Calculated properties

addition MoO₂I₂(g) + NH₃(g) → Mo(NH₂O)(OH)I₂(g) by r²SCAN-D4//ωB97X-D3(BJ) (remark: not checked against measurements; part of the path wasn't followed, so the barrier may be higher) → relative enthalpy of the triplet transition state for step 1 of 2 at 298 K (separated reactants = 0) 272.5 kJ mol⁻¹
a-InGaZnO (In:Ga:Zn = 3:1:1), Zn atom (neighbours O at 1.89, 1.95 and 1.99 Å; H at 1.76 Å; nearest metal Zn at 2.77 Å; 1.76 Å from the defect) at an O vacancy holding one H (charge -1; as H on metal; the missing O was bonded to 2 In and 1 Zn; nearest metals In at 1.6 Å, In at 2.1 Å, In at 2.2 Å, Zn at 2.6 Å and Zn at 3.1 Å) by HSE06 ΔSCF on r²SCAN geometries (remark: not checked against measurements; a learned potential made the glass; it may ionize in a larger cell; metals trap two of the electrons, and in HSE06 such forms are almost never as stable as charge +1; without the cell's charged background, about 0.2 eV higher per unit of positive charge) → Zn 2p XPS binding energy shift vs. the mean over Zn atoms in the defect-free film 0.90 eV
clean InP(110) surface, reaction PH2C(CH3)3(g) → PHC(CH3)3* + H* (dissociative adsorption; PHC(CH3)3 goes to the In atom and H to the P atom) at two top atoms that surface each other across a trough (bare In and bare P), computational cell spanning 1.47 nm^2 by r²SCAN+rVV10 (remark: this method missed its lab check on barriers) → intrinsic activation energy (adsorbed state to transition state) 0.67 eV, E(TS) − E(separated reactants) -0.50 eV, backward energy barrier 0.11 eV
Pd₅Bi₂ in C2/m, relaxed using the r2SCAN functional, b the shortest axis and a the longest by r²SCAN → resistivity times electron mean free path (same λ for all states, from the directional mean of the conductivity) 18.6 ×10⁻¹⁶ Ω m²
Si(110)-H surface (one H on each top Si atom) at an adsorbed HF coverage of 2.4 per nm², removal of one surface atom as SiF2(g), in-plane supercell area: 1.25 nm2 by HSE06//r²SCAN+rVV10 (remark: not checked against measurements; a rebuilt layer, which a real surface needn't reach; an upper bound) → lowest removal energy found among the sites, with any ligands supplied by the surface 1.71 eV
a free-standing (010) film of 6 cation layers cut from antipolar orthorhombic (Pbca) HfO2, indexed on a 10.0 × 5.2 × 5.0 Å cell, in-plane lattice relaxed, with areas as cut, bare by r²SCAN+rVV10 (remark: not checked against measurements) → average bond distance in metal layer 1 counting inward from the surface (mean of top and bottom) 2.051 Å, average bond distance in metal layer 2 counting inward from the surface (mean of top and bottom) 2.131 Å, average bond distance in metal layer 3 counting inward from the surface (mean of top and bottom) 2.139 Å
Ni(CH2CHCH2) adsorbed on Al/Ni-terminated NiAl(110) precovered with 6.4 Al(CH3) per nm², 0.94 nm² cell by r²SCAN+rVV10//rev-vdW-DF2 (remark: the same calculation in rev-vdW-DF2 missed its lab check on clean surfaces; the layer rearranges into a higher form than its reference, and a lower one may exist) → reaction energy of formation from solid nickel, gaseous CH₄ and gaseous H₂ 3.53 eV, adsorption energy difference from the bare surface (positive if weaker) 0.18 eV
bilayer of a-HfO₂ on top of a-InGa₃Zn₂O₈, O atom (bonded to 1 N at 1.49 Å, 1 Ga at 1.91 Å and 1 Zn at 2.19 Å; bonded to the added N; 6.0 Å into the amorphous InGa3Zn2O8 from the interface) at an O vacancy with added N (charge +1; 6.7 Å into the amorphous InGa3Zn2O8 from the interface) in a stack by r²SCAN ΔSCF on HSE06 geometries (remark: atoms' shifts narrowly missed their lab check; one small model of the interface; includes a wider rearrangement of the stack) → O 1s CLS vs. the same atom with the defect absent 2.03 eV
alpha-alumina in R-3c, substitutional palladium on the aluminum site (Pd_Al), total magnetic moment 0 μB for q = +1 and 1 μB for q = 0 by HISS (remark: such values missed their lab check) → energy released on relaxing charge state +1 from the equilibrium geometry of charge state 0 to its own 1.42 eV, Huang–Rhys factor on the q = +1 potential energy surface, starting from the q = 0 structure 18, effective phonon energy ħΩ in charge state +1, along the +1/0 configuration coordinate 70 meV, energy released on relaxing charge state 0 from the equilibrium geometry of charge state +1 to its own 1.53 eV, Huang–Rhys factor on the q = 0 potential energy surface, starting from the q = +1 structure 21, effective phonon energy ħΩ in charge state 0, along the +1/0 configuration coordinate 67 meV
dissociative electron attachment to gas-phase CH₂FCHF₂ yielding F⁻ and CHF₂CH₂, parent molecule: 1,1,2-trifluoroethane by B2GP-PLYP-D3(BJ)//ωB97X-D3(BJ) (remark: not checked against measurements) → thermodynamic threshold (T = 0 K) 1.30 eV
dissociative electron attachment to gas-phase W(CO)₄(NH₃) producing W(CO)₄⁻ and NH₃ by B2GP-PLYP-D3(BJ)//ωB97X-D3(BJ) (remark: not checked against measurements) → thermodynamic threshold (T = 0 K) -0.37 eV
noncentrosymmetric orthorhombic Pca2₁ polymorph of Hf₀.₅Zr₀.₅O₂, (001) epitaxial film, biaxial strain of -1%, alloy modelled by one Hf₁₆Zr₁₆O₆₄ SQS, spatially uniform switching via a tetragonal structure by r²SCAN+rVV10 (remark: this method missed its lab check; real films switch at far lower fields) → intrinsic coercive field for forward switching, from the steepest slope of the energy path 15.4 MV/cm, intrinsic coercive field from the maximum slope of the switching path, backward 15.4 MV/cm
β-Si3N4(0001) with 6.0 NH2 and 6.0 NH per nm², band of the less bonded N-H stretch of hydrogen-bonded NH2 bonded to Si (one mode per cell) at the reacting site after the step N-H* + Hf(NMe2)4 → N-Hf(NMe2)3* + HNMe2, 1.5 nm² cell by r²SCAN+rVV10 (remark: not checked against measurements; the product may have lower forms) → IR band intensity per simulation cell (electric field along the surface normal) 17 km/mol
one adsorbed Rh atom at an A-type step (square microfacet) of Rh(111) with an alternating Rh–Ag step edge by transition-state theory on RPBE with PBEsol's prefactor (remark: the same calculation in r2SCAN+rVV10 missed its lab check on barriers; the adatom is metastable, as it's lower once it enters or rearranges the surface; the added element's arrangement is assumed; the prefactor is assumed, and may be tenfold off) → interlayer mass-transport rate per path, exchange mechanism, downward, at 25 °C 2.3e+06 s⁻¹, interlayer mass-transport rate per path, exchange mechanism, downward, at 100 °C 3.7e+07 s⁻¹, interlayer mass-transport rate per path, exchange mechanism, downward, at 250 °C 8.9e+08 s⁻¹, interlayer mass-transport rate per path, exchange mechanism, downward, at 400 °C 5.2e+09 s⁻¹
La2Rh3Si5 in Ibam, r2SCAN structure, axes c < a < b by HSE06 → average Fermi velocity 4.22 ×10⁵ m/s
a free-standing (001) film of 6 cation layers cut from antipolar orthorhombic (Pbca) Hf0.5Zr0.5O2, indexed on a 10.0 × 5.2 × 5.1 Å cell, Hf and Zr in alternate planes, bare by LDA on r²SCAN+rVV10 geometries (remark: not checked against measurements) → surface formation energy (mean of both faces) 2.0 J m⁻², energy with respect to the bulk monoclinic (P21/c) phase 578.8 meV per cation, total energy of the corresponding bulk phase relative to the bulk m-phase (P21/c) 27.2 meV per cation, magnitude of the vacuum-level offset between the two faces 0.00 eV
MeCpH adsorbed on Al/Sc-terminated Al3Sc(111), MeCpH: 1-methylcyclopentadiene by detailed balance with unit sticking on r²SCAN+rVV10//rev-vdW-DF2 (remark: the same calculation in rev-vdW-DF2 missed its lab check on binding energies) → log10 k_des (s⁻¹) at 200 °C 4.1, log10 k_des (s⁻¹) at 300 °C 6.5, log10 k_des (s⁻¹) at 400 °C 8.2
splitting of SiH₃SiH₂* into co-products SiH₃* and SiH₂* on the (111) face of nickel by RPBE//rev-vdW-DF2 (remark: not checked against measurements) → surface reaction energy ΔE, each adsorbate in its own cell -0.83 eV
sinoite (disilicon dinitride oxide), substitutional copper on the silicon site (Cu_Si), charge 0, spin 3/2, about C1 symmetry, nucleus: N with 2 Si at 1.71 Å and 1 Cu at 1.88 Å, 1.88 Å from the atom with the most spin by HSE06 → smallest-magnitude principal value of the ¹⁴N hyperfine tensor 6.66 MHz, ¹⁴N A-tensor eigenvalue of intermediate magnitude 11.1 MHz, principal ¹⁴N hyperfine coupling constant of largest magnitude 25.5 MHz, core-polarization correction to the ¹⁴N Fermi-contact hyperfine coupling -7.24 MHz
interstitial N at the coincidence interface of Si-terminated CoSi2(111) with Ta-terminated WC-type TaN(0001), one solute atom per 0.86 nm², matched at 7:12 surface cells, rotated by 10.9°, TaN strained by -2.2% and -2.2% by GGA-PBEsol (remark: not checked against measurements; an idealized interface, with no sites tried inside the TaN) → E_seg at the most stable site, relative to a bulk CoSi₂ interstitial site (negative = bound) -2.54 eV
gaseous AsH(tBu), name: (tert-butyl)hydridoarsenic by binary-encounter-Bethe (BEB) theory on Hartree-Fock orbitals with an ωB97M-V threshold (remark: not checked against measurements) → Maxwellian-averaged ionization rate coefficient at an electron temperature of 2 eV 5.5e-16 m³/s, Maxwellian-averaged ionization rate coefficient at an electron temperature of 3 eV 3.8e-15 m³/s, Maxwellian-averaged ionization rate coefficient at an electron temperature of 5 eV 2.2e-14 m³/s, Maxwellian-averaged ionization rate coefficient at an electron temperature of 10 eV 1.1e-13 m³/s
germanium (Ge), fluorine interstitial (Fᵢ), defect charge -1, carrier-phonon scattering not included by PBEsol (partly with r²SCAN force constants) + T-matrix and Boltzmann transport (remark: the same calculation in r2SCAN missed its lab check on dopants that give free carriers; the host's gap nearly or wholly closes in this functional) → defect concentration for a 10% reduction in lattice thermal conductivity at 300 K 3.9e+19 cm^-3
rs-Al₀.₇₅Sc₀.₂₅N with 2.08 cation% B, zero external stress, random alloy modelled by one Al₃₅Sc₁₂BN₄₈ SQS by LDA (remark: not checked against measurements) → cell length a 4.139 Å
the gas-phase dissociative electron attachment e⁻ + InF2(OH) → InF(OH)⁻ + F by CCSD(T)//ωB97X-D3(BJ) (remark: not checked against measurements) → thermodynamic threshold (T = 0 K) 1.68 eV